First-principles data

copper ferrite (CuFe2O4) [P1, no. 1] | r²SCAN | total magnetic moment per atom: 0.7 μB per atom; vs lab value: CuFe2O4 (inverse spinel, Fd-3m): saturation moment per atom = 0.186 μB
NiP2 [P21/c] | r²SCAN | total magnetic moment per atom: 0.0 μB per atom
MnFe2O6 [P312, no. 149] | r²SCAN+U | total magnetic moment per atom: 0.1 μB per atom
Na2FeCuAs2 [Ibam, no. 72] | r²SCAN+rVV10 | total magnetic moment per atom: 0.0 μB per atom
thallium hexachlorostannate (Tl2SnCl6) [Fm-3m, no. 225] | r²SCAN | total magnetic moment per atom: 0.0 μB per atom
CsBaAs2P5 [P21/m] | r²SCAN+rVV10 | total magnetic moment per atom: 0.0 μB per atom
CuReO4Cl [Pmmn, no. 59] | r²SCAN | total magnetic moment per atom: 0.0 μB per atom
Rb2WBr6 [P4/mnc, no. 128] | r²SCAN+U+rVV10 | total magnetic moment per atom: 0.0 μB per atom
lanthanum tantalate (LaTaO4) [Cmcm, no. 63] | GGA-PBE | total magnetic moment per atom: 0.0 μB per atom
Cs2NaIrF6 [Fm-3m, no. 225] | r²SCAN | total magnetic moment per atom: 0.0 μB per atom
Rb3Cu3P2 [R-3m] | r²SCAN | total magnetic moment per atom: 0.0 μB per atom
HfBe6B6 [R-3m, no. 166] | r²SCAN | total magnetic moment per atom: 0.0 μB per atom